Computed values

Calculations on SrNiCuSi (#160) with LDA (remark: doubtful: it includes the strain energy of another functional's geometry) yield an energy of formation of -0.42 eV/atom.

With sX-LDA, we obtain for W2HfS5Te (#156) a theoretical band gap of 0.00 eV.

With MACE-MPA-0 (machine-learned potential), we obtain for CrRhPd6 (#123) a shear modulus (Hill average) of 65.73 GPa, a Young's modulus (Hill average) of 172.7 GPa, an elastic constant C11 of 268.6 GPa, an elastic constant C12 of 70.66 GPa, an elastic constant C13 of 127.1 GPa and an elastic constant C33 of 204.6 GPa.

Calculations on ScTaNi4Ga2 (#187) with HISS yield a theoretical band gap of 0.00 eV.